Simulation summary

a-Al₀.₆₈Si₀.₃₂OxNy (N/(N+O) = 0.31) / r²SCAN+rVV10 (remark: a learned potential made the glass; this method failed its lab check; its conductivities tend to be low) / kAF (T = 300 K) 1.39 W/mK / thermal diffusivity at 300 K 0.608 mm²/s